Calculated properties

compound & space group & functional & bulk elastic modulus [GPa] \\
\hline
In2PBi & I-42d & r2SCAN & 49 \\
V3Cr & Immm & MACE-MPA-0 (machine-learned potential) & 220 \\
K4TlF5 & I4 & PET-MAD-S 1.6 (machine-learned potential) & 34 \\
MgZn2Cd2Te5 & P1 & PBEsol & 43 \\
SnBiTe3 & R-3 & LDA & 29 \\
Ni3In2Sn & P6/mmm & PBEsol & 124 \\
Ga2B4As3Sb3 & P3m1 & PBEsol & 93 \\
Cs6Te2SeS & P3 & PBEsol & 14 \\
Cs2RuZnC6N6 & Fm-3m & MACE-MPA-0 (machine-learned potential) & 59 \\
Ba2Mg4Se5S & C2 & PBEsol & 50 \\
NbWMoC3 & Amm2 & PBEsol & 351 \\
W2GaC & P63/mmc & HSE06 & 232 \\
PoTe3Se8 & P2/m & rVV10 & 33 \\
MgZn7Si4 & P-43m & BEEF-vdW & 65 \\
Al5P2Sb3 & C2 & PBEsol & 65 \\
Al5Ni & P4/mmm & EAM (force field) & 81 \\
CaPbSSe & R3m & PBEsol & 56 \\
Mg2Cd3ZnTe6 & C222 & PET-OMAD-S (machine-learned potential) & 39 \\
CsRbLi2TiSe4 & P2 & PET-OMAD-S+D3(BJ) (machine-learned potential) & 23 \\
LaLu2In3 & P4/mmm & HSE06 & 58 \\
Mg4SnS3Se2 & Imm2 & r2SCAN & 68 \\
Ir2PdIn2Ga & I4mm & PET-OMAD-S (machine-learned potential) & 169 \\
ZrTa7 & P4/mmm & EAM (force field) & 184 \\
PdAuIn2 & Fm-3m & PBEsol & 116 \\